Calculated properties

Task: estimate the HSE06 hybrid DFT result for AlMoV4 in P4/mmm (pressure: 2 GPa).
Answer: density of states within about 0.2 eV of the Fermi level 0.529 states/eV per atom

Task: estimate the DFT-LDA result for Mo3Ti3Ge2Si in P-62m.
Answer: density of states within about 0.2 eV of the Fermi level 0.850 states/eV per atom

Task: estimate the BEEF-vdW result for Ta5Ru in Cmmm (+4.5% uniaxial strain along [100]).
Answer: density of states within about 0.2 eV of the Fermi level 0.799 states/eV per atom, energy relative to the unstrained cell 22.86 meV/atom and uniaxial stress, positive in tension 9.695 GPa

Task: estimate the HSE06 hybrid DFT result for WTa2SiC4 in P3m1 ((0001) in-plane biaxial strain of -1.6%).
Answer: density of states within about 0.2 eV of the Fermi level 0.346 states/eV per atom, energy relative to the unstrained cell 7.360 meV/atom and mean in-plane stress, positive in tension -6.086 GPa

Task: estimate the BEEF-vdW result for NbZrGe2Sb2 in P4mm.
Answer: density of states within about 0.2 eV of the Fermi level 0.302 states/eV per atom

Q: What does DFT-LDA give for CoHfGe2 in P4/nmm ((110) in-plane biaxial strain of +1.5%)?
A: The density of states within about 0.2 eV of the Fermi level is 0.526 states/eV per atom.

Q: What does r2SCAN meta-GGA give for Ga2InSi in Pmmm (with the lattice vectors of InGa2Al) (remark: doubtful: the k-mesh, or the interpolation on it, may be too coarse)?
A: The density of states within about 0.2 eV of the Fermi level is 0.415 states/eV per atom and the mean Fermi velocity is 10.21 10⁵ m/s.

Q: What does mBEEF give for Ru3ZrB in Pm-3m?
A: The density of states within about 0.2 eV of the Fermi level is 0.396 states/eV per atom.

Task: estimate the DFT (PBEsol) result for GaPdAg in P-6m2.
Answer: density of states within about 0.2 eV of the Fermi level 0.339 states/eV per atom, mean Fermi velocity 8.921 10⁵ m/s, shear modulus (Hill average) 42.33 GPa, Young's modulus (Hill average) 115.1 GPa, elastic constant C11 223.8 GPa and elastic constant C12 144.8 GPa

Q: What does r2SCAN meta-GGA give for ScLaAs in P4/nmm?
A: The density of states within about 0.2 eV of the Fermi level is 1.112 states/eV per atom, the Drude plasma energy (mean over directions) is 2.889 eV, the Drude plasma energy (in the basal plane) is 3.215 eV, the Drude plasma energy (along c) is 2.091 eV, the resistivity times mean free path, ρλ (mean over directions) is 17.28 10⁻¹⁶ Ω m² and the resistivity times mean free path, ρλ (in the basal plane) is 13.52 10⁻¹⁶ Ω m².

Q: What does r2SCAN+SOC give for Y3CuZn2 in P-3m1 (on the lattice of Y3AuZn2)?
A: The density of states within about 0.2 eV of the Fermi level is 0.795 states/eV per atom.

Q: What does HISS give for PbHf3 in Pm-3m?
A: The density of states within about 0.2 eV of the Fermi level is 0.575 states/eV per atom and the mean Fermi velocity is 4.027 10⁵ m/s.